Simulation summary

Pt8Ge (space group I4/mmm) by r2SCAN meta-GGA -> mean interband ε2 from 800 to 2500 nm 55
Rh4ScSr2As3 (space group P-4m2) by r2SCAN meta-GGA -> mean interband ε2 from 800 to 2500 nm 29
PtPdNi4 (space group Pmmm) by r2SCAN meta-GGA -> mean interband ε2 from 800 to 2500 nm 43
Ru2YGeP (space group I4mm) by r2SCAN meta-GGA -> mean interband ε2 from 800 to 2500 nm 18
PtNi2Sb6 (space group P-31m) by r2SCAN meta-GGA -> mean interband ε2 from 800 to 2500 nm 35
Hf4SiC2 (space group Cmcm) by r2SCAN meta-GGA -> mean interband ε2 from 800 to 2500 nm 24
SnRhRuNb (space group I-4m2) by r2SCAN meta-GGA -> mean interband ε2 from 800 to 2500 nm 29
FeCoGe4 (space group Cmmm) by r2SCAN meta-GGA -> mean interband ε2 from 800 to 2500 nm 4.7
Sn2Ni4SrBa (space group P-6m2) by r2SCAN meta-GGA -> mean interband ε2 from 800 to 2500 nm 11
MnWNbTa (space group P4mm) by r2SCAN meta-GGA -> mean interband ε2 from 800 to 2500 nm 32
Zn10ZrMg (space group Pmmm) by r2SCAN meta-GGA -> mean interband ε2 from 800 to 2500 nm 39
Pt3Cu (space group Cmmm) by r2SCAN meta-GGA -> mean interband ε2 from 800 to 2500 nm 45
Ga2WTi2 (space group P4/mbm) by r2SCAN meta-GGA -> mean interband ε2 from 800 to 2500 nm 26
Zn4Ca3Ge4 (space group Immm) by r2SCAN meta-GGA -> mean interband ε2 from 800 to 2500 nm 12
Au2CuMn (space group P4/mmm) by r2SCAN meta-GGA -> mean interband ε2 from 800 to 2500 nm 19
Sn2PtPd9 (space group P4/mmm) by r2SCAN meta-GGA -> mean interband ε2 from 800 to 2500 nm 53
Nb2V3Cr (space group R-3m) by r2SCAN meta-GGA -> mean interband ε2 from 800 to 2500 nm 46
Pt4Rh4Mo (space group I4/mmm) by r2SCAN meta-GGA -> mean interband ε2 from 800 to 2500 nm 90
NiCoTiGe (space group I-4m2) by r2SCAN meta-GGA -> mean interband ε2 from 800 to 2500 nm 22
AlAg5 (space group Cm) by r2SCAN meta-GGA -> mean interband ε2 from 800 to 2500 nm 52
Ba2In6Ge3 (space group P-62m) by r2SCAN meta-GGA -> mean interband ε2 from 800 to 2500 nm 40
Sr2Ir2CuSi3 (space group Amm2) by r2SCAN meta-GGA -> mean interband ε2 from 800 to 2500 nm 23
PtCa2 (space group P-62m) by r2SCAN meta-GGA -> mean interband ε2 from 800 to 2500 nm 35
PtHo (space group Pnma) by r2SCAN meta-GGA -> mean interband ε2 from 800 to 2500 nm 32
Sc4Ru2PdZn (space group R-3m) by r2SCAN meta-GGA -> mean interband ε2 from 800 to 2500 nm 43
HfPdAu2 (space group Pmmn) by r2SCAN meta-GGA -> mean interband ε2 from 800 to 2500 nm 24
Rh3LaGe2 (space group Imma) by r2SCAN meta-GGA -> mean interband ε2 from 800 to 2500 nm 38
Rh2IrIn3 (space group Cmmm) by r2SCAN meta-GGA -> mean interband ε2 from 800 to 2500 nm 22
Cu3TlTe3 (space group R-3) by r2SCAN+rVV10 -> mean interband ε2 from 800 to 2500 nm 18
Pd6TaTe (space group P4/mmm) by r2SCAN meta-GGA -> mean interband ε2 from 800 to 2500 nm 25
Au2PdMg (space group I-4m2) by r2SCAN meta-GGA -> mean interband ε2 from 800 to 2500 nm 21
Ga2Nb3 (space group P4/mbm) by r2SCAN meta-GGA -> mean interband ε2 from 800 to 2500 nm 33